Calculated properties

r2SCAN+rVV10 gives a surface Hf atom (bonded to 6 O, and to O of the adsorbate; 1.0 Å below the adsorbate-free surface's top heavy atom) beside the adsorbed product of the step O-Hf(C5H5)(NMe2)2* + H2O → O-Hf(C5H5)(NMe2)(OH)* + HNMe2 (earlier: HfCp(NMe2)3 binds at O-H and loses NMe2 as HNMe2) on hydroxylated monoclinic HfO2(001), with 7.6 bridging OH per nm² (coverage 0.95 per nm²) (remark: the product may have lower forms) a shortest bond length Hf-O of 2.00 Å, a longest bond length Hf-O of 2.38 Å and a bond length Hf-O (to the adsorbate) of 2.25 Å.
HSE06 predicts that H interstitial near the interfaces of Hf0.5Zr0.5O2 on SiO2 on Si(001) (interface 2, first SiO2/Hf0.5Zr0.5O2 contact, site 2.3 Å inside a-Hf0.5Zr0.5O2, coordinated by 1 O at q = +1, by 2 Hf at q = -1) (remark: one site in one model; a metastable level; includes a wider rearrangement of the stack; the H stays a proton, with its electrons on the stack's own atoms; this method missed its lab check; includes rebonding) has a mass-weighted displacement ΔQ between the charge states (0/-1) of 16.1 amu^½ Å.
LAK ΔSCF on r2SCAN geometries gives an O atom (neighbours Ga at 1.84 Å (which has 4 O), Ga at 1.88 Å (4 O), Ga at 2.00 Å (6 O)) in In-Ga-O in the amorphous phase (In:Ga at. ratio 1:2) (defect-free quenched configuration #8) (remark: not checked against measurements; a learned potential made the glass) a core-level O 1s binding-energy shift (relative to its element's mean in the defect-free film) of 0.39 eV.
ωB97M-V//ωB97X-D3(BJ) predicts that gaseous Rh(CH3C(O)O)Cl2 has a ground-state spin multiplicity of 3.
RPBE//r2SCAN+rVV10 predicts that the reaction Pd(OH)* + Cl* → Pd vacancy + PdCl(OH)(g) at a top Pd atom (originally bonded to 4 Cl) on α-PdCl2(110) (1.55 nm² cell) (remark: not checked against measurements; another spin state is close in energy) has a desorption energy of the etch product of 2.43 eV.
HSE06 gives polar orthorhombic (Pca21) HfO2 with Mg on 3.12% of the cation sites and W on 3.12% of the cation sites (stress-free, one quasi-random Hf30MgWO64 cell, single domain, axis 1 the long one and 3 along the polarization as counted from fluorite) (remark: not checked against measurements) a piezoelectric constant d33 of -1.7 pm/V, a piezoelectric constant d31 of -6.4 pm/V, a piezoelectric constant d32 of -1.3 pm/V, a piezoelectric constant d15 of -4.8 pm/V, a piezoelectric constant d24 of 5.5 pm/V and a piezoelectric constant d33,f of a clamped film (along c) of -3.55 pm/V.
ωB97M-V//ωB97X-D3(BJ) predicts that the reactant complex of the gas-phase reaction Mo(MeCp)(CO)2(NO) + SiH(OSiH3)3 → MoH(CO)2(NO) + Si(OSiH3)3(cyclo[C(CH3)CHCHCHCH]) (singlet; second reactant: a molecular model of a hydride; surface modeled: silica) (remark: not checked against measurements) has an enthalpy at 298 K relative to the separated reactants of -26.2 kJ/mol.
rev-vdW-DF2 predicts that the reaction Al(N(CH3)2)2* + CuCl* → Al(N(CH3)2)2Cl* + Cu* on Al/Cu-terminated θ-CuAl2(101) (remark: this method puts whole depositions too far uphill) has a reaction energy (each species adsorbed separately) of -0.63 eV.
ωB97X-D3(BJ) predicts that the protonolysis reaction Hf(OH)2F2(g) + H2O(g) → Hf(OH)3F(g) + HF(g) has a Hf-F distance (reacting bond in the first reactant) of 1.92 Å, a Hf-F Mayer bond order (reacting bond in the first reactant) of 0.94, a Hirshfeld charge on the Hf in the first reactant of 0.96 e, a H-O distance (reacting bond in the second reactant) of 0.96 Å and a H-O Mayer bond order (reacting bond in the second reactant) of 1.00.
harmonic transition-state theory on r2SCAN+rVV10//rev-vdW-DF2 predicts that CH3OH(ads) → CH3O(ads) + H(ads) on Me-amd-precovered (2.4 nm⁻²) Ru(10-15) (1.69 nm² cell, Me-amd: N,N'-dimethylacetamidinate) (remark: the same calculation in rev-vdW-DF2 missed its lab check on clean surfaces' barriers; any barrier to entering the layer is left out) has a log10 of the reaction probability per collision from the gas (300 °C, if the layer doesn't block it) of -0.9.
r2SCAN with half a core hole gives an O atom (neighbours Ga at 1.98 Å (which has 5 O), Zn at 2.00 Å (4 O), In at 2.10 Å (5 O), Zn at 2.13 Å (5 O)) in a-In–Ga–Zn–O with cation ratio In:Ga:Zn = 2:1:2 (pristine, quenched model 6, 1 eV broadening, energies calibrated against the measured ZnO peak) (remark: not checked against measurements; a learned potential made the glass) a peak cross-section of the O K-edge absorption (1st of 2 peaks) of 1.16 Mb and a peak cross-section of the O K-edge absorption (2nd of 2 peaks) of 0.78 Mb.
r2SCAN+rVV10 gives the reaction Al-N + H2 → Al-H + H-N of one molecule with one Al-N bond in amorphous Al3O3N (at one 2.04 Å bond picked for a low transition state, with the attacked Al bonded to 1 O and 3 N, and the leaving N to 4 Al at angles of 107°, 110° and 112° to the bond, before the molecule comes) (remark: a learned potential made the glass) a Bader charge of the attacked Al of 2.42 e and a Bader charge of the leaving N of -2.37 e.
PBEsol predicts that the band of the wag of CH2 bonded to C and N (mixed with the twist of CH2 bonded to C and N; 2 modes per cell) at the reacting site after the step O-SiMe3* + SiH2(NEt2)2 → O-SiH2(NEt2)* + SiMe3(NEt2) (earlier: SiMe3(NMe2) binds at O-H and loses NMe2 as HNMe2) on OH-terminated α-cristobalite SiO2(101) with 4.9 single Si-OH groups per nm² (A_cell = 1.6 nm²) (remark: not checked against measurements; the product may have lower forms) has an infrared intensity (per cell, field normal to the surface) of 5.0 km/mol.
r2SCAN ΔSCF on r2SCAN+rVV10 geometries predicts that a surface Ta atom (bonded to H and 3 N, and to O of the adsorbate; level with the adsorbate-free surface's top heavy atom) beside reacted acetic acid (split into C2H3O (on Ta), O (on Ta) and H (on Ta)) on bare θ-TaN(0001), ending in Ta (at a coverage of 1.12/nm²) (remark: its lab check passed, but had no case like this; the surface is metastable, as it has a lower form; its calibration, in a metal, may not carry over; other products may be lower) has a core-level Ta 4f7/2 binding energy (from the Fermi level, calibrated to one measured line) of 23.14 eV.
r2SCAN on PBEsol geometries gives a random distribution of Mo on the Ti sublattice of TiSi2 (Fddd) (19% of Ti sites, equivalent to 6.2 per 100 total lattice sites) a density of states at the Fermi level of 0.23 states/(eV atom).
DD-PBE0 on HSE06 geometries gives Ga-site Au (AuGa) in zinc-blende GaAs (charge 0, spin 1, about C3v symmetry, nucleus: Ga with 4 As at 2.43 to 2.46 Å, 3.97 Å from the atom with the most spin, mean of 3 alike) (remark: the ground state is unsure; sensitive to the k-mesh) a net spin on the atom (in its Voronoi cell) of 0.013 electrons.
BEEF-vdW on rev-vdW-DF2 geometries gives an ordered monolayer of the phosphonic acid C12H27O3P (R-PO(OH)2 → RPO3H* + H*, R = dodecyl, H* on a surface anion) on bare rutile SnO2(110) (remark: not checked against measurements; sensitive to the slab's thickness; a small difference, which magnifies errors; at one density or more, a proton has passed between the heads, so the equation gives their average form; at one density or more, protons moved, so the layer isn't quite the equation's product) a reaction energy per added molecule (on going from 2.33 to 3.11 per nm², negative if favourable) of -2.4 eV.
BEEF-vdW on rev-vdW-DF2 geometries predicts that an ordered monolayer of the alcohol C4H10O (R-OH → RO* + H*, R = butyl, H* on a surface anion) on bare α-Al2O3(1-102) (2.74 molecules per nm², 2 per cell) (remark: not checked against measurements; protons moved, so the layer isn't quite the equation's product) has a reaction energy per molecule (from the uncoated surface and the gas, negative if favourable) of -1.62 eV.
DD-RSH-CAM gives an O interstitial defect (O_i) in ordered Mg0.75Cd0.25Te (P-43m) (ordered alloy) (remark: a lower state may be missing; this method missed its lab check) a highest stable charge of 1 e and a lowest stable charge of -2 e.
r2SCAN gives Zn-site Er (ErZn) in ordered Mg0.5Zn0.5O (Pmc2_1) (ordered alloy) a Bader charge of the Er atom (defect charge +1) of 2.09 e.
r2SCAN ΔSCF on r2SCAN+rVV10 geometries gives a surface Al atom (bonded to 3 N, and to Cl of the adsorbate; 1.5 Å below the adsorbate-free surface's top heavy atom) beside reacted BCl3 (split into BCl2F (with F from the slab, with no bond to the surface) and Cl (on Al)) on AlN(10-10), with one F on each top Al and one H on each top N (at a coverage of 1.08/nm²) (remark: its lab check passed, but had no case like this; its calibration, in a metal, may not carry over; other products may be lower) a core-level Al 2p3/2 binding energy (from the vacuum level of the adsorbate-free surface, calibrated to one measured line) of 80.36 eV.
r2SCAN gives a Zn atom (bonded to 4 O; 3.67 Å from the defect) at an O vacancy (charge 0; the missing O was bonded to 2 In and 1 Ga; nearest metals Ga at 1.5 Å, In at 1.7 Å, In at 2.2 Å, Ga at 3.3 Å and Ga at 3.5 Å) in a-In–Ga–Zn–O with cation ratio In:Ga:Zn = 1:1:2 (remark: not checked against measurements; a learned potential made the glass; with the core hole its sign may differ) an initial-state Zn 1s binding-energy shift (relative to its element's mean in the defect-free film) of 0.70 eV and an initial-state Zn 1s binding-energy shift (relative to the same atom without the defect) of 0.02 eV.
HSE06 predicts that the arsenic vacancy (V_As) close to the interface of indium-terminated InAs(001) with HfO2 (interface 1 (HfO2 on the upper cation-terminated (001) face of InAs), 8.1 Å into InAs, bonded to 4 In) (remark: one site in one model; shallow levels aren't counted) has a stable charge with the Fermi level at the VBM of InAs of 3 e and a stable charge with the Fermi level at the CBM of InAs of 1 e.
r2SCAN gives an O atom (bonded to 2 In and 1 Ga; 3.62 Å from the defect) at interstitial H (charge -1; as H on metal; nearest metals In at 1.7 Å, In at 2.0 Å, In at 3.0 Å, In at 3.3 Å and In at 3.4 Å) in amorphous In-Ga oxide (In:Ga = 3:1) (remark: such values missed their lab check; a learned potential made the glass; usually not the lowest form at this charge) a quadrupole coupling C_Q of ¹⁷O of 5.30 MHz and a field-gradient asymmetry η of 0.45.
ωB97X-D3(BJ) predicts that the gas-phase protolysis SnHCl3 + H2 → SnH2Cl2 + HCl has a Sn-H distance (new bond in the first product) of 1.69 Å, a Sn-H Mayer bond order (new bond in the first product) of 0.93, a Hirshfeld charge on the Sn in the first product of 0.52 e, a H-Cl distance (new bond in the second product) of 1.28 Å and a H-Cl Mayer bond order (new bond in the second product) of 0.99.
HSE06 predicts that an O vacancy with extra N near the Si(001)/SiO2 interface, model 3 (at a depth of 1.8 Å in amorphous SiO2 from interface 1) (remark: one site in one model; includes a wider rearrangement of the stack; the defect moves or rebonds away from this site; its depth differs with its charge; this method missed its lab check) has a transition level above valence band of Si (+1/0) of 0.49 eV and a transition level above valence band of Si (0/-1) of 1.08 eV.
r2SCAN+rVV10 predicts that a neutral Sb atom on N's site in AlN(000-1) covered with H (H on three of every four top atoms, 1.00 nm² cell) (remark: this method missed its lab check; includes a rearrangement of the surface) has a segregation energy from the fifth atomic layer to the top atomic layer (a covered site) (negative if favourable) of -4.15 eV, a segregation energy from the fifth atomic layer to the top atomic layer (a threefold site) (negative if favourable) of -5.64 eV and a segregation energy from the fifth atomic layer to the third atomic layer (negative if favourable) of -0.31 eV.
rev-vdW-DF2 gives ruthenocene adsorbed on clean RuAl(110) (associative (non-dissociative) adsorption at 1.00 nm⁻²) (remark: the same calculation in r2SCAN+rVV10 missed its lab check; partly dissociated, with a bond stretched by over 18%; at best metastable, as a reacted form is lower in r2SCAN+rVV10) an adsorption energy (negative if bound) of -1.56 eV.
HSE06 (partly with r2SCAN force constants) + T-matrix and Boltzmann transport gives K on Si's site in β-Si3N4 (P63/m) (charge -3, K relaxed off the site, like an interstitial beside a vacancy, no free-carrier scattering, averaged over directions) (remark: the same calculation in r2SCAN missed its lab check on dopants that give free carriers; the defect's scattering is probably a little low; this method makes the pure crystal's conductivity far too high; rough, as a distortion around the defect is nearly unstable) a lattice thermal conductivity at 300 K (1e17 defects/cm³) of 204 W/(m K), a lattice thermal conductivity at 300 K (1e18 defects/cm³) of 198 W/(m K), a lattice thermal conductivity at 300 K (1e19 defects/cm³) of 161 W/(m K) and a lattice thermal conductivity at 300 K (1e20 defects/cm³) of 76.6 W/(m K).
PBEsol ΔSCF on HSE06 geometries gives an O atom (bonded to 2 Zn at 1.88 Å and 1 In at 2.09 Å; 2.9 Å from the defect's centre; 1.2 Å into the amorphous InGaZnO4 from the interface) at an O vacancy with added H (charge +1; 0.1 Å into the amorphous SiO2 from the interface) in a stack of atomistic model 2 of the all-amorphous SiO2-on-InGaZnO4 stack (remark: atoms' shifts narrowly missed their lab check; one small model of the interface; includes a wider rearrangement of the stack) a core-level O 1s binding-energy shift (relative to the same atom without the defect) of 0.23 eV, an initial-state part of the O 1s shift (relative to the same atom without the defect) of 0.26 eV and a final-state (screening) part of the O 1s shift (relative to the same atom without the defect) of -0.03 eV.
r2SCAN predicts that an O atom (bonded to 1 In, 1 Ga and 2 Zn; 2.87 Å from the defect) at an O vacancy (charge 0; the missing O was bonded to 1 In, 1 Ga and 2 Zn; nearest metals Ga at 1.7 Å, Zn at 2.0 Å, In at 2.4 Å, Zn at 2.5 Å and Ga at 3.2 Å) in a-In–Ga–Zn–O with cation ratio In:Ga:Zn = 3:2:1 (remark: such values missed their lab check; a learned potential made the glass) has a quadrupole coupling C_Q of ¹⁷O of -2.00 MHz and a field-gradient asymmetry η of 0.83.
PBEsol ΔSCF on r2SCAN+rVV10 geometries gives an N atom (in C9H17N2Zr; bonded to 2 C and Zr, and to In of the surface) of the adsorbed product of the step O-H* + ZrCp(NMe2)3 → O-Zr(C5H5)(NMe2)2* + HNMe2 on (111) facet of In2O3 in the bixbyite structure, hydroxylated to 3.4 bridging OH per nm² (at a coverage of 0.56/nm²) (remark: not checked against measurements; the product may have lower forms) a core-level N 1s binding-energy shift (relative to N bonded to 2 C and Zr in gaseous ZrCp(NMe2)3, a mean over 3 such atoms) of -0.13 eV.